{"formula": "HfHgZr4", "sg": "P4/mmm", "case": "constrained to the HfZr4Zn lattice", "xc": "GGA-PBEsol", "average nearest-neighbor distance [Å]": 3.037, "average distance from the Hg site to its 12 nearest neighbors [Å]": 3.061}
{"formula": "C26H12Br4FeO2S12", "sg": "C2/c", "case": "+2% biaxial strain in (001), no Poisson relaxation", "xc": "r²SCAN+D3(BJ)", "average nearest-neighbor distance [Å]": 1.403, "shortest center-to-vertex distance in the H coordination polyhedron [Å]": 1.080, "distance from H to its farthest first-shell neighbor [Å]": 1.083}
{"formula": "β-wolfram", "case": "uniaxial [110] strain of -1.5%, laterally clamped", "xc": "r²SCAN", "average nearest-neighbor distance [Å]": 2.585, "shortest center-to-vertex distance in the W coordination polyhedron [Å]": 2.511, "distance from W to its farthest first-shell neighbor [Å]": 3.100}
{"formula": "Fe5Ga4Mn", "sg": "P4/mmm", "case": "+2.25% shear deformation between [100] and [001]", "xc": "GGA-PBEsol", "average nearest-neighbor distance [Å]": 2.443, "shortest center-to-vertex distance in the Fe coordination polyhedron [Å]": 2.395}
{"formula": "Ta5V3N6", "sg": "C2/m", "xc": "r²SCAN", "average nearest-neighbor distance [Å]": 2.076, "cell parameter a [Å]": 6.096, "b lattice parameter [Å]": 8.209, "cell parameter along the c axis [Å]": 6.098, "interaxial angle β in the conventional cell [degrees]": 90.09, "average distance from the V site to its 4 nearest neighbors [Å]": 2.087}
{"formula": "Ba2CuIrO6", "sg": "I4/m", "case": "+3% biaxial strain in (100), no Poisson relaxation", "xc": "GGA-PBEsol", "average nearest-neighbor distance [Å]": 2.121, "shortest center-to-vertex distance in the Ba coordination polyhedron [Å]": 2.761, "distance from Ba to its farthest first-shell neighbor [Å]": 3.166}
{"formula": "V5B6", "sg": "Cmmm", "case": "+2.4% biaxial strain in the (001) plane, other dimensions held", "xc": "r²SCAN", "average nearest-neighbor distance [Å]": 2.007, "shortest center-to-vertex distance in the V coordination polyhedron [Å]": 2.237, "distance from V to its farthest first-shell neighbor [Å]": 2.377}
{"formula": "IrPd", "sg": "I4_1/amd", "case": "constrained to the IrNi lattice", "xc": "r²SCAN", "average nearest-neighbor distance [Å]": 2.569, "average distance from the Pd site to its 12 nearest neighbors [Å]": 2.596}
{"formula": "zinc-blende InP", "sg": "F-43m", "case": "+6.75% shear strain between [001] and [110]", "xc": "HSE", "average nearest-neighbor distance [Å]": 2.529, "shortest center-to-vertex distance in the P coordination polyhedron [Å]": 2.529, "distance from P to its farthest first-shell neighbor [Å]": 2.586}
{"formula": "RuAg2Cu3", "sg": "P3m1", "case": "+2.4% biaxial strain in the (0001) plane, other dimensions held", "xc": "GGA-PBEsol", "average nearest-neighbor distance [Å]": 2.622, "shortest center-to-vertex distance in the Ag coordination polyhedron [Å]": 2.738, "distance from Ag to its farthest first-shell neighbor [Å]": 2.869}
{"formula": "AsSbZn", "sg": "P3m1", "case": "constrained to the HgSbAs lattice", "xc": "GGA-PBEsol", "average nearest-neighbor distance [Å]": 2.831, "average distance from the Zn site to its 6 nearest neighbors [Å]": 2.987}
{"formula": "Mg4SSe2Te", "sg": "C222", "case": "+1.6% uniaxial strain along [001], other dimensions held", "xc": "r²SCAN", "average nearest-neighbor distance [Å]": 2.552, "shortest center-to-vertex distance in the S coordination polyhedron [Å]": 2.484, "distance from S to its farthest first-shell neighbor [Å]": 2.488}
{"formula": "PtRhW6", "sg": "P4/mmm", "case": "uniaxial [001] strain of +2%, laterally clamped", "xc": "r²SCAN", "average nearest-neighbor distance [Å]": 2.801, "shortest center-to-vertex distance in the W coordination polyhedron [Å]": 2.801, "distance from W to its farthest first-shell neighbor [Å]": 2.837}
{"formula": "HgSe5Sn4", "sg": "I4/mmm", "case": "constrained to the Pb4HgSe5 lattice", "xc": "r²SCAN", "average nearest-neighbor distance [Å]": 2.978, "average distance from the Sn site to its 6 nearest neighbors [Å]": 3.055}
{"formula": "ordered Ga0.75Al0.25N", "sg": "P3m1", "case": "uniaxial [0001] strain of +1.6%, laterally clamped", "xc": "r²SCAN", "average nearest-neighbor distance [Å]": 1.935, "shortest center-to-vertex distance in the Al coordination polyhedron [Å]": 1.908, "distance from Al to its farthest first-shell neighbor [Å]": 1.921}
{"formula": "CrF6V", "sg": "R-3", "case": "constrained to the CrMoF6 lattice", "xc": "GGA-PBEsol", "average nearest-neighbor distance [Å]": 1.930, "average distance from the V site to its 6 nearest neighbors [Å]": 1.933}
{"formula": "Pt7Zr", "sg": "Fm-3m", "case": "uniaxial [111] strain of +3%, laterally clamped", "xc": "r²SCAN", "average nearest-neighbor distance [Å]": 2.819, "shortest center-to-vertex distance in the Pt coordination polyhedron [Å]": 2.819, "distance from Pt to its farthest first-shell neighbor [Å]": 2.876}
{"formula": "Cu2IrNi", "sg": "C2/m", "case": "+2% biaxial strain in (100), no Poisson relaxation", "xc": "r²SCAN", "average nearest-neighbor distance [Å]": 2.574, "shortest center-to-vertex distance in the Ni coordination polyhedron [Å]": 2.564, "distance from Ni to its farthest first-shell neighbor [Å]": 2.617}
{"formula": "AgCuF6", "sg": "P312", "case": "+3.6% shear deformation between [1-100] and [0001]", "xc": "r²SCAN", "average nearest-neighbor distance [Å]": 1.899, "shortest center-to-vertex distance in the Cu coordination polyhedron [Å]": 1.875}
{"formula": "hexagonal tricobalt nitride", "case": "-1.5% biaxial strain in (11-20), no Poisson relaxation", "xc": "GGA-PBEsol", "average nearest-neighbor distance [Å]": 1.829, "shortest center-to-vertex distance in the Co coordination polyhedron [Å]": 1.829, "distance from Co to its farthest first-shell neighbor [Å]": 1.837}
{"formula": "Ba3O8Pb2Sr", "sg": "Amm2", "case": "constrained to the Ba3SrSn2O8 lattice", "xc": "HSE", "average nearest-neighbor distance [Å]": 2.207, "average distance from the Pb site to its 6 nearest neighbors [Å]": 2.096}
{"formula": "C2N4Si", "sg": "Pn-3m", "case": "+3% biaxial strain in (001), no Poisson relaxation", "xc": "HSE", "average nearest-neighbor distance [Å]": 1.286, "shortest center-to-vertex distance in the C coordination polyhedron [Å]": 1.214, "distance from C to its farthest first-shell neighbor [Å]": 1.214}
{"formula": "vanadium metal", "sg": "Im-3m", "case": "+2% biaxial strain in (111), no Poisson relaxation", "xc": "r²SCAN", "average nearest-neighbor distance [Å]": 2.584, "shortest center-to-vertex distance in the V coordination polyhedron [Å]": 2.584, "distance from V to its farthest first-shell neighbor [Å]": 2.630}
{"formula": "Ag2O2Pd", "sg": "Immm", "case": "+2% biaxial strain in (010), no Poisson relaxation", "xc": "r²SCAN", "average nearest-neighbor distance [Å]": 2.147, "shortest center-to-vertex distance in the Ag coordination polyhedron [Å]": 2.280, "distance from Ag to its farthest first-shell neighbor [Å]": 2.280}
{"formula": "Br2GeLa2", "sg": "P-3m1", "case": "constrained to the La2SiBr2 lattice", "xc": "rev-vdW-DF2", "average nearest-neighbor distance [Å]": 3.066, "average distance from the Ge site to its 6 nearest neighbors [Å]": 3.054}
{"formula": "AlBaCuLuO5", "sg": "P4mm", "case": "constrained to the BaLuCuFeO5 lattice", "xc": "r²SCAN", "average nearest-neighbor distance [Å]": 2.044, "average distance from the Al site to its 5 nearest neighbors [Å]": 1.936}
{"formula": "Co2NiPd6", "sg": "Fmmm", "case": "+1.5% biaxial strain in (001), no Poisson relaxation", "xc": "r²SCAN", "average nearest-neighbor distance [Å]": 2.629, "shortest center-to-vertex distance in the Pd coordination polyhedron [Å]": 2.624, "distance from Pd to its farthest first-shell neighbor [Å]": 2.872}
{"formula": "Ag8V", "sg": "I4/mmm", "case": "constrained to the VPt8 lattice", "xc": "r²SCAN", "average nearest-neighbor distance [Å]": 2.756, "average distance from the Ag site to its 12 nearest neighbors [Å]": 2.770}
{"formula": "B2Co2Y", "sg": "I4/mmm", "case": "constrained to the YCo2P2 lattice", "xc": "GGA-PBEsol", "average nearest-neighbor distance [Å]": 2.241, "average distance from the B site to its 5 nearest neighbors [Å]": 2.257}
{"formula": "Pb4SnS5", "sg": "R-3m", "case": "+2.25% shear strain between [11-20] and [1-100]", "xc": "r²SCAN", "average nearest-neighbor distance [Å]": 2.945, "shortest center-to-vertex distance in the Pb coordination polyhedron [Å]": 2.962, "distance from Pb to its farthest first-shell neighbor [Å]": 3.007}
{"formula": "ordered Hf0.25Ti0.75Ge", "sg": "Pmmm", "case": "+2.25% shear deformation between [100] and [010]", "xc": "r²SCAN", "average nearest-neighbor distance [Å]": 2.632, "shortest center-to-vertex distance in the Ti coordination polyhedron [Å]": 2.598, "distance from Ti to its farthest first-shell neighbor [Å]": 3.072}
{"formula": "Mo2Ge3", "sg": "C2/m", "case": "on the lattice of Ta2Ge3", "xc": "r²SCAN", "average nearest-neighbor distance [Å]": 2.629, "average distance from the Mo site to its 12 nearest neighbors [Å]": 2.915}